Compound, Symmetry, Functional, Result
TaV5Mn6, "Cmmm, No. 65", r²SCAN, N(EF) with SOC 0.58 per eV per atom; cohesion energy calculated with SO coupling 4.34 eV/atom
Sc6CO2N3, "C2/m, No. 12", r²SCAN, Im ε_inter at ħω = 3 eV 4.5; Im ε_inter at ħω = 5 eV 6.3
C5H10N2O5, "C2/c, No. 15", r²SCAN+rVV10, electron effective mass in a direction tilted 31 degrees from the perpendicular to the ab plane 3.2 mₑ; electron mass 13° off the [101] direction 6.1 mₑ; effective electron mass in the b direction 7.9 mₑ
Sr2InAlS5, "Cmc2_1, No. 36", r²SCAN, energy above hull (E_hull) 23 meV per atom; cohesion energy 4.40 eV/atom; crystallographic density Dx 3.77 g/cc